Computed values

We ran PET-OMat-S (machine-learned potential) on AgCl7Cs2 (space group No. 139) and found that its bulk modulus is 11 GPa.
We ran HSE06 on KO5RuSr2 (space group No. 71) (remark: not the ground state) and found that its calculated band gap is 2.0 eV.
We ran rVV10 on a Cd_In center (site 2 of 6) in In6SSe5 (space group No. 156) (substituted fraction x = 1/18) (remark: doubtful) and found that its net spin moment of the cell is 0.248 μB and its largest spin moment on one atom is 0.022 μB.
When YBiV2O8 (space group I-4m2) is calculated with r²SCAN, the bulk modulus is 133 GPa.
We ran r2SCAN+D3(BJ) on a sheet of VSe5 (space group Cmcm) (1 layer) (remark: doubtful: the k-mesh, or the interpolation on it, may be too coarse) and found that its density of states within about 0.2 eV of the Fermi level is 0.100 states/eV per atom.
We ran LDA on Hf3Co2Zn3 (space group P31m) and found that its density of states within about 0.4 eV of the Fermi level is 0.673 states/eV per atom.
We ran r²SCAN on a Ge_Al center in Al2MoW5 (space group No. 115) (substituted fraction x = 1/8) and found that its lattice constant a is 4.976 Å, its lattice constant c is 4.947 Å, its mean distance from the doped site to its 12 nearest neighbours is 2.780 Å and its change in volume per atom is -0.092 %.
We ran PET-OMat-S (machine-learned potential) on the Co3GeY2 (10-10) surface (space group No. 194) (film 9.0 angstroms in thickness) and found that its surface energy is 1.2 J/m².
We ran PBEsol on a Ni_Cu center in Cu2LaY (space group No. 225) (substituted fraction x = 1/16) and found that its density of states within about 0.4 eV of the Fermi level is 0.873 states/eV per atom.
When AgCu4Ti (space group No. 216) is calculated with r2SCAN+SOC, the density of states within about 0.4 eV of the Fermi level is 0.577 states/eV per atom.
We ran BLYP on a neutral Ga interstitial in LaIr2GaGe (space group P4/nmm) (30-atom cell, from the pure elements) (remark: doubtful: it includes the strain energy of another functional's geometry) and found that its formation energy is 4.0 eV.
We ran PBEsol on Mg6SeTe5 (space group No. 12) and found that its shear modulus (Hill average) is 34.21 GPa, its Young's modulus (Hill average) is 84.05 GPa, its highest zone-centre vibration of the computed cell is 289.0 cm⁻¹, its energy of mixing from MgSe and MgTe in the Fm-3m structure is 13.00 meV/atom, its Poisson's ratio (Hill average) is 0.229 and its longitudinal speed of sound in a polycrystal is 4.495 km/s.
We ran PET-OMAD-S (machine-learned potential) on Ba8Br8GeSi (space group No. 2) and found that its shear modulus (Hill average) is 6.26 GPa, its Young's modulus (Hill average) is 16.03 GPa, its highest zone-centre vibration of the computed cell is 217.6 cm⁻¹, its energy of mixing from Ba4SiBr4 and Ba4GeBr4 in the C2/m structure is -0.181 meV/atom, its Poisson's ratio (Hill average) is 0.279 and its longitudinal speed of sound in a polycrystal is 2.263 km/s.
When a Ge_Ni center in L12 FeNi3 (substituted fraction x = 1/24) is calculated with WC (remark: doubtful: it includes the strain energy of another functional's geometry), the substitution energy is -0.1 eV.
We ran r2SCAN+D3(BJ) on the La2O6VZn (11-20) surface (space group No. 148) (film 5.6 angstroms in thickness) and found that its ionization potential is 3.8 eV.
We ran PET-OMat-S (machine-learned potential) on Hf2Co4Ga3 (space group C2/m) (remark: without LO-TO splitting) and found that its highest zone-center phonon frequency is 259 cm⁻¹.